Simulation summary

DD-PBE0 gives oxygen vacancy in 1:2:1 amorphous In-Ga-Zn oxide (In:Ga:Zn cation ratio) (realization no. 3 of the 171-atom cell, electron chemical potential at the CBM, atomic reference ½O2) (remark: a learned potential made the glass; not checked against measurements; the highest saddle's energy is only estimated; corrected for the glass's own relaxation) a sum of the lowest formation energy and the long-range migration barrier, charge +2 of 5.07 eV.

HSE06 hybrid DFT predicts that interstitial hydrogen in amorphous indium gallium zinc oxide (In:Ga:Zn = 3:1:1) (realization no. 6 of the 168-atom cell, electron chemical potential at the CBM, atomic reference ½H2) (remark: a learned potential made the glass; the activation energy is too high, to judge by measurements) has a sum of the lowest formation energy and the long-range migration barrier, charge +1 of 0.17 eV.

HSE06 (relaxed in HSE06) gives interstitial H in amorphous In-Ga-Zn oxide (In:Ga:Zn = 2:2:1) (mean over samples, Fermi level at the conduction band minimum, against ½H2) (remark: a learned potential made the glass; the activation energy is too high, to judge by measurements) a sum of the lowest formation energy and the long-range migration barrier, charge +1 of 0.31 eV.

HSE06 (relaxed in HSE06) gives oxygen vacancy in 3:2:1 amorphous In-Ga-Zn oxide (In:Ga:Zn cation ratio) (realization no. 3 of the 174-atom cell, electron chemical potential at the CBM, atomic reference ½O2) (remark: a learned potential made the glass; not checked against measurements; corrected for the glass's own relaxation) a sum of the lowest formation energy and the long-range migration barrier, charge +2 of 3.13 eV.

HSE06 hybrid DFT predicts that O vacancy in amorphous Ga–Zn–O with a cation ratio Ga:Zn of 1:5 (realization no. 5 of the 150-atom cell, electron chemical potential at the CBM, atomic reference ½O2) (remark: a learned potential made the glass; not checked against measurements) has a sum of the lowest formation energy and the long-range migration barrier, charge +2 of 4.62 eV.

r2SCAN meta-GGA gives oxygen vacancy in 4:1:1 amorphous In-Ga-Zn oxide (In:Ga:Zn cation ratio) (average over samples, Fermi energy at the conduction band bottom, with respect to ½O2) (remark: a learned potential made the glass; not checked against measurements) a sum of the lowest formation energy and the long-range migration barrier, charge +2 of 2.72 eV.

HSE06 hybrid DFT predicts that hydrogen interstitial (H_i) in low-density amorphous InGaZnO4, density 5.53 g/cc (realization no. 8 of the 168-atom cell, electron chemical potential at the CBM, atomic reference ½H2) (remark: a learned potential made the glass; the activation energy is too high, to judge by measurements) has a sum of the lowest formation energy and the long-range migration barrier, charge +1 of 0.55 eV.

r2SCAN meta-GGA gives interstitial hydrogen in amorphous indium gallium zinc oxide (In:Ga:Zn = 1:1:2) (average over samples, Fermi energy at the conduction band bottom, with respect to ½H2) (remark: a learned potential made the glass; the activation energy is too high, to judge by measurements) a sum of the lowest formation energy and the long-range migration barrier, charge +1 of 0.04 eV.

HSE06 hybrid DFT predicts that oxygen vacancy in 1:4:1 amorphous In-Ga-Zn oxide (In:Ga:Zn cation ratio) (realization no. 8 of the 174-atom cell, electron chemical potential at the CBM, atomic reference ½O2) (remark: a learned potential made the glass; not checked against measurements) has a sum of the lowest formation energy and the long-range migration barrier, charge +2 of 4.20 eV.

DD-PBE0 predicts that a-In-Zn-O (In:Zn = 1:2) containing an H_i defect (realization no. 5 of the 156-atom cell, electron chemical potential at the CBM, atomic reference ½H2) (remark: a learned potential made the glass; the activation energy is too high, to judge by measurements) has a sum of the lowest formation energy and the long-range migration barrier, charge +1 of 0.31 eV.

DD-PBE0 gives interstitial hydrogen in amorphous indium gallium zinc oxide (In:Ga:Zn = 3:1:2) (realization no. 1 of the 168-atom cell, electron chemical potential at the CBM, atomic reference ½H2) (remark: a learned potential made the glass; the activation energy is too high, to judge by measurements) a sum of the lowest formation energy and the long-range migration barrier, charge +1 of 0.08 eV.

HSE06 hybrid DFT predicts that O vacancy in amorphous Ga–Zn–O with a cation ratio Ga:Zn of 5:1 (realization no. 1 of the 174-atom cell, electron chemical potential at the CBM, atomic reference ½O2) (remark: a learned potential made the glass; not checked against measurements; corrected for the glass's own relaxation; a lower path may be missing) has a sum of the lowest formation energy and the long-range migration barrier, charge +2 of 5.21 eV.